DFT results

Task: estimate the DD-r2SCANH result for chalcopyrite SnMgP2.
Answer: computed band gap 2.3 eV

Q: What does HSE06 give for rhombohedral TiSn2SiO6 [R3]?
A: The computed smallest direct gap is 2.503 eV and the hole mass (harmonic mean over directions) is 0.418 m_e.

Task: estimate the PET-OMat-S+D3(BJ) (machine-learned potential) result for trigonal ThNa2P2 [P-3m1] (uniaxial strain ∥ [0001]: +1.5%).
Answer: energy relative to the unstrained cell 0.797 meV/atom and uniaxial stress, positive in tension 0.713 GPa

Task: estimate the SevenNet-0 (machine-learned potential) result for BaSr3Sb2O [I4mm].
Answer: bulk modulus 34 GPa

Task: estimate the HSE06 result for orthorhombic AlInSbBi [Pmm2] (-0.8% (010) biaxial strain).
Answer: volume 33 Å³/atom

Task: estimate the PBEsol result for orthorhombic NiMo2B2.
Answer: computed band gap 0.0 eV
In experiments on NiMo2B2 (Immm), the band gap is 0 eV (metallic, no gap).

Task: estimate the r2SCAN result for monoclinic InHgAgSe3 [Cm].
Answer: computed band gap 0.0 eV

Task: estimate the PBEsol result for AlIn3P3Sb [Pm] (+1.2% uniaxial strain along [100]).
Answer: energy relative to the unstrained cell 0.652 meV/atom and uniaxial stress, positive in tension 0.679 GPa

Task: estimate the LDA result for monoclinic ZrSe2I2 [C2/m].
Answer: lowest optical phonon at the zone centre (negative if imaginary) 46.65 cm⁻¹

Q: What does SG4 give for tetragonal SnHgZnGeP4 [I-4]?
A: The bulk modulus is 76 GPa.

Task: estimate the PET-MAD-S 1.6 (machine-learned potential) result for tetragonal ZnSrSi2N4 [I-4].
Answer: shear modulus (Hill average) 73.91 GPa, Young's modulus (Hill average) 191.4 GPa, elastic constant C11 299.0 GPa, elastic constant C12 88.81 GPa, elastic constant C13 128.1 GPa and elastic constant C33 161.4 GPa

Q: What does HSE06 give for tetragonal InWTi2 [P4/mmm]?
A: The elastic Debye temperature is 357.1 K.

Task: estimate the LDA result for PdAg [Fddd].
Answer: density of states within about 0.4 eV of the Fermi level 0.631 states/eV per atom

Task: estimate the HSE06 result for NaAlSe2 [C2] (+2.4% uniaxial strain along [010]).
Answer: computed smallest direct gap 3.756 eV

Q: What does r2SCAN give for hexagonal SnCrO2 [P63/mmc]?
A: The lattice constant a is 3.058 Å, the lattice constant c is 13.09 Å, the density is 6.348 g/cm³, the mean distance to the nearest neighbour is 2.088 Å, the shortest distance from Cr to its first shell of neighbours is 2.019 Å and the longest distance from Cr to its first shell of neighbours is 2.019 Å.

Q: What does HSE06 give for Ba3SrGa4Si4 [P-6m2] (-2.25% uniaxial strain along [0001])?
A: The volume is 26 Å³/atom.